According to HSE06 on r²SCAN+rVV10 geometries, a periodic (111) heterostructure of alternating B1-phase MgO and BeO layers (3 and 1 cation planes in turn, stress-free) (remark: not checked against measurements; the rock-salt cell is probably only metastable) has an energy with respect to 0.75 rock-salt MgO + 0.25 wurtzite BeO of 257.2 meV per formula unit.